a mean-field microkinetic model on optB88-vdW//rev-vdW-DF2 (worse than guessing on published processes) gives Rh-on-Rh(211) thermal ALD (precursor: Rh(EtCp)(1,3-CHD), reactant: H2O) (doses: 10 Pa for 2 s then 100 Pa for 10 s, with 5 s purges, chd: 1,3-cyclohexadiene) (remark: this model missed its lab check; every site acts as a step edge in the model; the precursor already loosens a ligand as it lands; the model has no sink for the precursor's carbon, so any that stays limits growth; self-limited growth) a net Rh growth per cycle (300 °C) of 2.2 atoms/nm² and a net Rh growth per cycle (400 °C) of 4.0 atoms/nm².
a mean-field microkinetic model on RPBE//rev-vdW-DF2 (worse than guessing on published processes) predicts that thermal atomic layer deposition of RhSi from [RhCl(PF3)2]2 and then Si2H6 on the silicon-terminated RhSi(011) surface (MnP structure, b < a < c) (doses: 10 Pa for 2 s then 100 Pa for 10 s, with 5 s purges) (remark: this model missed its lab check; growth from the precursor alone may be false; some by-products' volatility is assumed; saturation is unsure, as dense layers rebuild the surface; self-limited growth; the amount may depend on the film's assumed reach) has a net Rh growth per cycle (400 °C) of 18 atoms/nm² and a net Si growth per cycle (400 °C) of 19 atoms/nm².